Ga₂InScN₄ in Pc / HSE06 hybrid DFT / calculated bandgap energy 3.19 eV
Ga₁₇O₂₁N₃ in Cm / r²SCAN+rVV10 / calculated bandgap energy 2.35 eV
TaMgYSrO₆ in P1̄ / HSE06 hybrid DFT / calculated bandgap energy 5.90 eV
Zr₁₅SbO₇N₁₇ in P1 / r2SCAN meta-GGA / calculated bandgap energy 1.71 eV
Cu₂Pb₅Sr₂S₈ in Cccm / HSE06 hybrid DFT / calculated bandgap energy 1.63 eV
Hf₃SbN₃ in C2/m / HSE06 hybrid DFT / calculated bandgap energy 0.00 eV
Ba2Bi3SbO12 in P-31m / HSE06 hybrid DFT / calculated bandgap energy 2.99 eV
Hf₄Sb₂N₃ in P3̄m1 / r2SCAN meta-GGA / calculated bandgap energy 0.00 eV
ThY₂SrTe₆ in C2/m / r²SCAN+rVV10 / calculated bandgap energy 1.52 eV
hafnium dioxide in P6₃/mmc / HSE06+D3 / calculated bandgap energy 2.55 eV [experiment: HfO2 (monoclinic, P21/c): band gap = 5.7 eV]
Ba2Sr6YbS9 in P-31m / HSE06 hybrid DFT / calculated bandgap energy 1.53 eV
zinc(II) chloride in P2₁/c / HSE06 hybrid DFT / calculated bandgap energy 5.57 eV
W₃SeS₅ in Cmc2₁ / HSE06+D3 / calculated bandgap energy 1.22 eV
V₂Ba₃S₈ in C2/c / HSE06 hybrid DFT / calculated bandgap energy 2.14 eV
Al15Ti8IrO40 in P1 / HSE06 hybrid DFT / calculated bandgap energy 2.94 eV
La2GaAlO6 in R-3 / DD-RSH-CAM with spin-orbit coupling / calculated bandgap energy 6.78 eV